| Compound | Space group | System | Functional | Remark | ΔH_f [eV/atom] |
|---|---|---|---|---|---|
| GeSiC | I-4m2, no. 119 | - | GGA-PBEsol | - | 0.33 |
| W₂TiSe₄Te₂ | P3m1, no. 156 | - | r2SCAN+rVV10 | - | -0.56 |
| MnWS₂Se₂ | P-3m1, no. 164 | - | TM | doubtful: it includes the strain energy of another functional's geometry | -0.52 |
| Cu₄SnO₅ | I4/m, no. 87 | - | MACE-MPA-0 (machine-learned potential) | - | -0.80 |
| Pt₃Ni₄ | Immm, no. 71 | ferromagnetic | GGA-PBEsol | - | -0.08 |
| GeBi₃O₇ | C222₁, no. 20 | - | MACE-MPA-0 (machine-learned potential) | - | -1.43 |
| CdMn3Se2Te2 | R3m | - | HSE06 hybrid DFT | not the ground state | -0.80 |
| CsHgAlCl₆ | P312, no. 149 | - | HSE06 hybrid DFT | - | -1.43 |